Computed values

| compound | case | method | remark | energy of mixing from InTe and InS as such sheets [meV/atom] |
|---|---|---|---|---|
| In$_{2}$TeS | two-dimensional crystal | RPBE | doubtful: it includes the strain energy of another functional's geometry | 11.87 |